Simulation summary

When copper iron rhodium oxide (Cu₅FeRh₆O₁₃) (Pmn2₁) is calculated with r²SCAN+U, the formation energy from the elements is -0.95 eV atom⁻¹.
We ran r2SCAN meta-GGA on carbon dioxide (Pa-3) and found that its formation energy from the elements is -1.36 eV atom⁻¹.
When Nb2VS9 (P21/m) is calculated with r²SCAN+D4 (remark: the magnetic order is undecided), the magnetization M is 0.08 μB/atom.
We ran r²SCAN+rVV10 on BiSiTe₃ (R-3) and found that its density ρ is 6.12 g/cm^3, its energy relative to competing phases is -39 meV/atom and its cohesion energy is 3.20 eV atom⁻¹.